Calculations on DyTaO4 (P2/c) with GGA-PBEsol yield a shortest distance from Dy to its first shell of neighbours of 2.282 Å and a longest distance from Dy to its first shell of neighbours of 2.505 Å.

Calculations on ordered Ge0.75Si1.25C (No. 6) (10 GPa) with GGA-PBEsol yield a density of states within about 0.4 eV of the Fermi level of 0.178 states/eV per atom.

With GGA-PBE, we obtain for In5P2As2Sb (I-4m2) a formation energy of -0.19 eV per atom.

With GGA-PBE, we obtain for palladium sulfide (PdS) (No. 186) a longitudinal speed of sound in a polycrystal of 3.939 km/s, a transverse speed of sound in a polycrystal of 1.105 km/s and an elastic Debye temperature of 139.3 K.

Calculations on barium sulfide (BaS) (No. 194) (uniaxial strain ε = +0.8% along [1-100]) with GGA-PBEsol yield a lowest optical phonon at the zone centre (negative if imaginary) of 48.81 cm⁻¹.

Calculations on hafnium niobium nitride (Hf3NbN4) (No. 12) (biaxially strained by +2.4% in the (010) plane) with PET-OMat-S (machine-learned potential) yield an energy relative to the unstrained cell of 18.58 meV/atom and a mean in-plane stress, positive in tension of 10.54 GPa.

With PET-OMat-S (machine-learned potential), we obtain for magnesium cadmium oxide (Mg5Cd2O7) (No. 12) (biaxially strained by -1% in the (001) plane) a volume of 10.8 Å³ per atom.

With HSE06, we obtain for ordered Hg0.5Zn0.5S (No. 156) (in the HgZnSe2 lattice) a calculated band gap of 1.00 eV.

With GGA-PBE, we obtain for Hf2TiN3 (Immm) (+0.8% biaxial strain in the (001) plane) a volume of 11.2 Å³ per atom.

Calculations on zirconium sulfide (ZrS2) (No. 137) with GFN1-xTB (tight binding) yield a volume of 21.0 Å³ per atom.

Calculations on AlAsNSb (No. 156) with GGA-PBEsol (remark: doubtful) yield a density of states within about 0.2 eV of the Fermi level of 0.119 states/eV per atom.

In the lab, HfS2 (P-3m1) shows a band gap of 1.96 eV. With GGA-PBE, we obtain for hafnium sulfide (HfS2) (No. 205) a calculated band gap of 0.53 eV.

Calculations on a sheet of CrOBr (+3% biaxial strain in its plane) with r²SCAN (remark: doubtful) yield an electron affinity of 4.84 eV.

Calculations on ordered Ta1.5Nb1.5Ge (No. 155) (uniaxial strain ε = -0.75% along [0001]) with GGA-PBEsol yield a lattice constant a of 7.247 Å, a lattice constant c of 8.786 Å, a density of 12.05 g/cm³, a mean distance to the nearest neighbour of 2.627 Å, a shortest distance from Nb to its first shell of neighbours of 2.554 Å and a longest distance from Nb to its first shell of neighbours of 3.162 Å.

Experimentally, Co (Fm-3m) has a density of 8.8 g/cm³ (fcc, 298 K). Calculations on Co (Fm-3m) with GGA-PBE (remark: doubtful) yield a density of 8.983 g/cm³.

Calculations on CdZnO2 (P3m1) (+2.25% biaxial strain in the (0001) plane) with LDA (remark: without LO-TO splitting) yield a highest zone-center phonon frequency of 556 cm⁻¹.

Calculations on H (No. 65) (under +0.75% shear between [010] and [100]) with r2SCAN+D3(BJ) (remark: doubtful) yield a mean electron effective mass of 0.78 electron masses.

Calculations on tungsten titanium telluride (WTi3Te8) (No. 44) with rev-vdW-DF2 yield a formation energy of -0.44 eV per atom.

Calculations on strontium cadmium oxide (SrCd2O3) (No. 65) with CHGNet 0.3.0 (machine-learned potential) yield a volume of 16.8 Å³ per atom.

With GGA-PBEsol, we obtain for the Co-Fe compound CoFe (No. 227) (remark: doubtful: it includes the strain energy of another functional's geometry) an energy relative to the R-3m order of 0.557 meV/atom.

With GGA-PBEsol, we obtain for tantalum chromium nitride (TaCrN2) (No. 123) (remark: doubtful) a mean Fermi velocity of 6.233 10⁵ m/s.

Calculations on scandium cobalt carbide (ScCo3C) (No. 221) with GGA-PBE yield a formation energy of -0.32 eV per atom.

Calculations on a sheet of ZrSn2S6 with GGA-PBE yield an ionization potential of 6.66 eV.

Calculations on hafnium tantalum carbide (Hf2Ta3C5) (No. 12) (uniaxial strain ε = -3% along [010]) with PET-MAD-S 1.6 (machine-learned potential) yield an energy relative to the unstrained cell of 20.69 meV/atom and a uniaxial stress, positive in tension of -19.85 GPa.

With GGA-PBEsol, we obtain for Co3Ge2SiTa3 (No. 174) a formation energy of -0.50 eV per atom.

Calculations on Ga3AlO6 (Cm) (-1% biaxial strain in the (001) plane) with GGA-PBEsol yield a longest distance from Ga to its first shell of neighbours of 2.052 Å and a strain normal to the (001) plane of 0.660 %.

With PET-MAD-S 1.6 (machine-learned potential), we obtain for Mg3Pb5S7Se (No. 160) a formation energy of -1.01 eV per atom.

Calculations on cadmium indium hafnium oxide (CdIn2HfO6) (No. 187) with SevenNet-l3i5 (machine-learned potential) yield a volume of 14.3 Å³ per atom.

Calculations on bismuth telluride (Bi2Te3) (No. 166) (ε_biax = +1.5% in the (0001) plane, all other strains zero) with PBE+D3(BJ) yield a mean distance to the nearest neighbour of 3.122 Å, a shortest distance from Bi to its first shell of neighbours of 3.087 Å and a longest distance from Bi to its first shell of neighbours of 3.262 Å.

Calculations on magnesium zinc oxide (Mg4Zn3O7) (No. 8) (uniaxial strain ε = +1.5% along [001]) with GGA-PBEsol yield a volume of 9.6 Å³ per atom.

In the lab, unstrained InN (wurtzite, P63mc) shows a band gap of 0.7 eV (298 K, approximate). Calculations on indium nitride (InN) (ε_biax = -2.25% in the (0001) plane, all other strains zero) with PBE0 yield a calculated smallest direct gap of 1.542 eV.

Calculations on ordered In0.5Ga0.5N (No. 156) with PET-MAD-S 1.6 (machine-learned potential) yield a shear modulus (Hill average) of 73.76 GPa, a Young's modulus (Hill average) of 191.6 GPa, an elastic constant C11 of 257.7 GPa, an elastic constant C12 of 112.2 GPa, an elastic constant C13 of 93.57 GPa and an elastic constant C33 of 317.1 GPa.